Simulation summary

[HSE06 ΔSCF on r2SCAN+rVV10 geometries] OH-terminated α-cristobalite SiO₂(101) bearing 4.9 single Si–OH groups per square nanometer, N atom (in C4H13N2Sn; bonded to 2 C and Sn; accepting an H bond from O; one of 2 alike) of the adsorbed product of the step O-Sn(NMe2)3* → O-SnH(NMe2)2* + MeN=CH2 (earlier: Sn(NMe2)4 binds at O-H and loses NMe2 as HNMe2), 0.61 nm⁻² coverage (remark: its lab check passed, but had no case like this; the product may have lower forms): binding energy E_b of the nitrogen 1s level with respect to the vacuum level of the surface without adsorbates (calibrated to one measured line) = 404.58 eV
[r2SCAN ΔSCF on r2SCAN+rVV10 geometries] amorphous Si₃N₄ with areal densities of 4.3 × 10¹⁴ NH₂/cm² and 4.3 × 10¹⁴ NH/cm², surface N atom (bonded to H and Si, and to Hf of the adsorbate; 0.9 Å below the adsorbate-free surface's top heavy atom) beside the adsorbed product of the step N-H* + HfCl4 → N-HfCl3* + HCl, 0.86 nm⁻² coverage (remark: its lab check passed, but had no case like this; one small patch, and a learned potential made the glass; the surface is metastable, as it has a lower form; the product may have lower forms): binding energy E_b of the nitrogen 1s level with respect to the vacuum level of the surface without adsorbates (calibrated to one measured line) = 400.96 eV, binding energy offset of the nitrogen 1s photoemission peak from the substrate's own peak = -0.06 eV, initial-state term of ΔE_B(N 1s) relative to the substrate line = -0.09 eV, final-state component of the N 1s CLS (referenced to the substrate line) = 0.03 eV
[RPBE ΔSCF on r2SCAN+rVV10 geometries] Ru(0001) slab with H adatoms in threefold fcc sites at full monolayer coverage, N atom (in C8H25MoN4; bonded to H, 2 C and Mo) of reacted Mo(NMe2)4 (turned into C8H25MoN4 (with H from the slab, on Ru)), 0.99 nm⁻² coverage (remark: its lab check passed, but had no case like this; other products may be lower): N 1s binding energy (referenced to the Fermi level, calibrated to one measured line) = 399.59 eV